Computed values

[DFT-PBEsol] IrRh7 [Fm-3m]: a = 7.572 angstrom
[r²SCAN+D3(BJ)] MgSO4(100) [I-4], 5.2 Å thick film: electron affinity χ = 2.2 eV
[PBEsol+SOC] Mn5Co [P-62m]: DOS near EF (about ±0.2 eV) = 1.239 states/eV per atom
[optB88-vdW] Mn2ZrWO8(100) [Cmmm], 9.7 Å thick film (remark: not the ground state): magnetic moment per atom = 0.7 μB/atom
[PET-OMat-S (machine-learned potential)] CoNiGe4 [Fmmm], neutral Ge self-interstitial (Ge_i), 24-atom simulation cell, with respect to the elemental phases: defect formation energy = 2.7 eV
[rev-vdW-DF2] ScHf2Al9 [P4/mmm], Pb-on-Al substitution (PbAl) (site 4 of 4), sublattice concentration 1/36: DOS near EF (about ±0.4 eV) = 0.383 states/eV per atom
[DFT-r2SCAN] ordered Ba0.5Ca0.5Ni2Ge(11-20) [P-6m2], 6.1 Å thick film: E_surf = 1.2 J/m2
[vdW-DF-C09] Pt4AgTe8 [I-4m2], Cl-on-Te substitution (ClTe) (4-fold site), sublattice concentration 1/16: DOS near EF (about ±0.4 eV) = 0.394 states/eV per atom
[DFT-HSE06] CuGe3As4 [Pmn21], Ga substituting for As (site 1 of 3), 1 in 16: DOS near EF (about ±0.4 eV) = 0.254 states/eV per atom
[r²SCAN+rVV10] KBiSSe [R3m], (11-20) surface, 6.2 Å film: calculated minimum vertical band gap = 1.345 eV
[DFT-r2SCAN] MgWRh6 [P4/mmm], Ca-on-Mg substitution (CaMg), sublattice concentration 1/4: a = 5.469 angstrom, c-axis lattice parameter = 3.827 angstrom, mean distance between the dopant and its 12 nearest neighbours = 2.805 angstrom, per-atom volume change ΔV/V0 = 1.399 %
[DFT-r2SCAN] Mn2Fe10Pt2CoNi [Imm2]: ΔHf = -0.1 eV atom⁻¹
[DFT-PBEsol] MgCrPd6 [Pmmm], vanadium-on-Cr substitution, sublattice concentration 1/4 (remark: doubtful): M_tot per cell = 1.988 μB
[r²SCAN+D3(BJ)] ZrSn3S7Te [P3m1]: a = 3.710 angstrom, c-axis lattice parameter = 24.20 angstrom
[DFT-PBEsol] Pd6CuSn2 [P42/mnm], Ni substituting for Pd (13-fold site), 1 in 24: DOS near EF (about ±0.4 eV) = 0.418 states/eV per atom
[DFT-HSE06] Y2InP [R-3m], neutral Y antisite on the In site (YIn), 28-atom simulation cell, with respect to the elemental phases (remark: doubtful: it includes the strain energy of another functional's geometry): defect formation energy = 1.9 eV